At the diffusion Monte Carlo on cohesion (with LDA's fixed nodes, against r2SCAN) level, Ba₃SiO₅ (tribarium silicate) (I4/mcm, tetragonal) shows a cohesive energy correction ΔE_coh from diffusion quantum Monte Carlo of -0.07 eV atom⁻¹. At the diffusion Monte Carlo on cohesion (with LDA's fixed nodes, against r2SCAN) level, senarmontite (antimony trioxide) shows a cohesive energy correction ΔE_coh from diffusion quantum Monte Carlo of -0.05 eV atom⁻¹. According to diffusion Monte Carlo on cohesion (with LDA's fixed nodes, against r2SCAN), Mg₂BN₂Br (C2/c, monoclinic) has a cohesive energy correction ΔE_coh from diffusion quantum Monte Carlo of -0.06 eV atom⁻¹. At the diffusion Monte Carlo on cohesion (with LDA's fixed nodes, against r2SCAN) level, Y₃AlO₆ (Cmc2₁, orthorhombic) shows a cohesive energy correction ΔE_coh from diffusion quantum Monte Carlo of 0.14 eV atom⁻¹. According to diffusion Monte Carlo on cohesion (with LDA's fixed nodes, against r2SCAN+rVV10), BaMgF₄ (barium magnesium fluoride) (Cmcm, orthorhombic) has a cohesive energy correction ΔE_coh from diffusion quantum Monte Carlo of -0.14 eV atom⁻¹. At the diffusion Monte Carlo on cohesion (with LDA's fixed nodes, against r2SCAN+rVV10) level, Be₂TeSe (I4̄2d, tetragonal) shows a cohesive energy correction ΔE_coh from diffusion quantum Monte Carlo of -0.23 eV atom⁻¹. At the diffusion Monte Carlo on cohesion (with LDA's fixed nodes, against r2SCAN) level, Ca₃(BO₃)P (P6₃/mmc, hexagonal) shows a cohesive energy correction ΔE_coh from diffusion quantum Monte Carlo of -0.16 eV atom⁻¹. According to diffusion Monte Carlo on cohesion (with LDA's fixed nodes, against r2SCAN+rVV10), MgAl₂Te₂S₂ (R3̄m, rhombohedral) has a cohesive energy correction ΔE_coh from diffusion quantum Monte Carlo of -0.06 eV atom⁻¹. At the diffusion Monte Carlo on cohesion (with LDA's fixed nodes, against r2SCAN+rVV10) level, (SOF₃)(PF₆) (Pnma, orthorhombic) shows a cohesive energy correction ΔE_coh from diffusion quantum Monte Carlo of -0.13 eV atom⁻¹. According to diffusion Monte Carlo on cohesion (with LDA's fixed nodes, against r2SCAN), Ba(BrO₃)₂·H₂O (C2/c, monoclinic) has a cohesive energy correction ΔE_coh from diffusion quantum Monte Carlo of -0.07 eV atom⁻¹. At the diffusion Monte Carlo on cohesion (with LDA's fixed nodes, against r2SCAN) level, BaSr₃SbAsO (I4mm, tetragonal) shows a cohesive energy correction ΔE_coh from diffusion quantum Monte Carlo of -0.13 eV atom⁻¹.